At the HSE06 level, substitutional Ga on an Hf site near the amorphous HfO2/amorphous InGaZn4O7 interface (interface 2, depth 6.0 Å into a-HfO2, 6 oxygen neighbors) (remark: one site in one model; this method missed its lab check) shows an A_iso(17O) of the atom with the highest spin population, q = +2 of -51.2 MHz.

According to HSE06, interstitial oxygen near the interface between amorphous Al2O3 and bixbyite In2O3(001) (0.0 Å into the amorphous Al2O3 from interface 2, bonded to 1 Al + 1 In + 1 O at charge +2, bonded to 4 In at charge -2) (remark: one site in one model; the defect moves or rebonds away from this site; its depth differs with its charge; this method missed its lab check) has an A_iso(17O) of the atom with the highest spin population, q = -1 of -51.3 MHz.

According to HSE06, substitutional Ga on an Si site near the amorphous SiO2/amorphous InGaZnO4 interface (interface 1, depth 0.1 Å into a-SiO2, 4 oxygen neighbors) (remark: one site in one model; this method missed its lab check) has an A_iso(17O) of the atom with the highest spin population, q = 0 of -26.1 MHz.